RbNaPdH2 [P4/nmm]; r2SCAN; heat of formation: -0.25 eV per atom
erbium oxyfluoride [R-3m]; r2SCAN; heat of formation: -4.27 eV per atom